A Zn atom (neighbours O at 1.97, 2.02 and 2.12 Å; H at 1.61 Å; nearest metal Ga at 2.86 Å; 1.61 Å from the defect) at an O vacancy holding two H (charge 0; as two H on metals; the missing O was bonded to 1 Ga and 3 Zn; nearest metals Zn at 1.7 Å, Zn at 2.0 Å, Ga at 2.3 Å, Zn at 2.9 Å and Ga at 3.2 Å) in non-crystalline In–Ga–Zn oxide with [In]:[Ga]:[Zn] = 1:3:2 was studied in LAK ΔSCF on r2SCAN geometries (remark: not checked against measurements; a learned potential made the glass), where its EB(Zn 2p) − ⟨EB(Zn 2p, defect-free film)⟩ equals 0.68 eV.